Computed values

first transition state encountered when HF and H₃O⁺ jointly cleave the Si-O bond of SiF₃-OSi(OH)F₂ (a cluster representing SiO₂) in aqueous solution, 3 further explicit waters, etchant at 1 mol/L, its parts already together, associative path; at this point: Si-F forms
functional: B3LYP-D4/C-PCM
length of the Si–O bond to the leaving group: 1.597 Å
magnitude of the imaginary wavenumber: 104 cm-1
forming Si–F bond distance: 2.319 Å
angle of the bond being formed to the leaving-group bond: 81 °

third intermediate in the aqueous cleavage of the Si-O bond of SiF3-OAs(OH)2 (a cluster model of arsenic-doped oxide) by OH⁻, 3 further explicit waters, etchant at 1 mol/L, associative path; at this point: adduct
functional: B3LYP-D4/C-PCM
length of the Si–O bond to the leaving group: 2.029 Å

gaseous Si(OEt)4
functional: PBE0-D3(BJ)
Si-O bond distance, center to ligand: 1.626 Å
IAO atomic charge at the Si center: 1.79 e
Bader partial charge on the Si centre: 3.27 e

the fourth intermediate in the aqueous cleavage of the Si-O bond of Si(OH)3-OSn(OH)3 (a cluster model of a silicate of Sn) by H3PO4, 3 further explicit waters, etchant at 1 mol/L, associative path; at this point: adduct
functional: B3LYP-D4/C-PCM
length of the Si–O bond to the leaving group: 1.940 Å